- CuSb2GaSe5 [P3m1], sheet, 2 layers: GGA-PBE N(E) within ~0.2 eV of EF 0.205 states/eV per atom
- CrN3Ti2 [I4/mmm], (110) face, t_film = 6.3 Å: GGA-PBE N(E) within ~0.2 eV of EF 0.286 states/eV per atom, spin polarization around the Fermi energy -4.80 %, maximum spin magnetic moment on a single atom 2.425 μ_B